First-principles data

When orthorhombic CaScVO4 (Pnma) is calculated with HSE06 hybrid DFT, the computed bandgap energy is 2.91 eV.
We ran r2SCAN+U on orthorhombic ZrTi2O5 (Cmcm) and found that its magnetization M is 0.00 Bohr magnetons per atom.
When kullerudite (NiSe2) is calculated with r2SCAN meta-GGA, the largest local moment is 1.18 Bohr magnetons, the magnetization is 0.00 T and the ferromagnetic stabilization energy relative to the lowest competing magnetic order is -142 meV per magnetic atom.
When tetragonal Mn4Ir2Zn2C (P4/mmm) is calculated with r2SCAN meta-GGA, the ΔEf is -0.20 eV per atom.
We ran r2SCAN meta-GGA on an orthorhombic Fe3CoAl4(401) slab (Cmmm) and found that its vacuum work function is 4.55 eV.
When an orthorhombic Mn6RhAl(104) slab (Amm2) is calculated with r2SCAN meta-GGA, the specific surface energy is 1.82 J m⁻².
We ran r2SCAN meta-GGA on cubic Ti4CoIr (F-43m) and found that its volume per atom is 15.4 A^3/atom.
We ran r2SCAN meta-GGA on Fe2Pd4SeS3 (Cm) and found that its magnetization M is 0.00 Bohr magnetons per atom.